rev-vdW-DF2 with HSE06 band edges run on rock-salt PbSe in Fm-3m, Nb on Pb's site, with the pure elements as reservoirs (remark: not checked against measurements) finished: formation energy with Fermi level in mid gap = 0.20 eV, most stable charge with Fermi level in mid gap = 3 e
LAK on r2SCAN geometries run on Si₃Ge (space group P-4m2) in which In replaces 3.12% of the Ge atoms (3.8×10²⁰ cm⁻³), ordered alloy, periodic array of neutral dopants, at the undoped r2SCAN lattice, no spin-orbit coupling (remark: not checked against measurements) finished: band velocity relative to the undoped band's (corrected for the array's band folding, at the Fermi surface) = 0.90, spectral weight kept by the unfolded band (at the Fermi surface) = 72 %, share of the band on In (at the Fermi surface) = 8.5 %, share of the band on the replaced atom before doping (at the Fermi surface) = 1.1 %
DD-PBE0 on HSE06 geometries run on GaN, pair made of an aluminum dopant on a gallium site and a manganese dopant on a gallium site, charge +1, spin 3/2, about C1 symmetry, nucleus: Ga with 4 N at 1.93 to 2.00 Å, 3.19 Å from the atom with the most spin finished: quadrupole coupling eQVzz/h of ⁶⁹Ga = 16.5 MHz, net spin on the atom (in its Voronoi cell) = 0.009 electrons
rev-vdW-DF2 run on O at the transition state for diffusion into the stepped Ir(211) surface, the most weakly bound atom of an adsorbed layer of 15.1 O atoms/nm² (11 per cell), with the others left on the surface, between its most stable site up to 2.15 Å deep and that 2.15 to 4.3 Å deep finished: height of O above the clean surface's top atoms = -2.76 Å, distance from O to the nearest Ir = 1.96 Å, distance from O to the nearest other O of the layer = 3.62 Å, Bader charge of O = -0.82 e
DFT-LDA run on tetragonal (P42/nmc) ZrO2 with Y on 6.25% of the cation sites and H on 3.12% of the anion sites, stress-free, one quasi-random Zr30Y2O62H2 cell (remark: not checked against measurements) finished: shortest edge of the pseudocubic cell = 5.041 Å, middle edge of the pseudocubic cell = 5.048 Å, longest edge of the pseudocubic cell = 5.107 Å
r²SCAN run on orthorhombic ZrSi₂ in Cmcm, sulfur interstitial, most stable site, S takes a site of Si and pushes that atom out, S next to 3 Si and 4 Zr, host Si displaced off the lattice sites, S taken from H2S with release of H2 (remark: not checked against measurements) finished: solution energy (without zero-point energy) = 3.38 eV, solution energy (with zero-point energy) = 3.28 eV
HSE run on monoclinic InGaZnO₄ in P2/m, pair made of a nitrogen dopant on an oxygen site and a silicon dopant on a gallium site, with its cations ordered, on the O site with 2 Ga + 2 Zn neighbours at a mean 2.03 Å, net spin 1 μB at charge +3 and 0 μB at charge +2 (remark: the pair isn't bound at some charges; such energies were too low in their lab check) finished: vertical emission energy if radiative (electron capture at charge +3) = 0.64 eV, vertical photoionization energy (hole release from charge +3) = 2.38 eV
HSE06 on r2SCAN geometries run on amorphous oxide with a metal composition of In:Ga:Zn = 1:3:2, O atom (bonded to 2 Ga and 2 Zn; 2.51 Å from the defect) at an O vacancy (charge 0; the missing O was bonded to 1 In, 2 Ga and 1 Zn; nearest metals In at 1.6 Å, Ga at 2.0 Å, Zn at 2.1 Å, Ga at 2.2 Å and Zn at 3.6 Å) (remark: such values missed their lab check; a learned potential made the glass) finished: quadrupole coupling C_Q of ¹⁷O = 1.82 MHz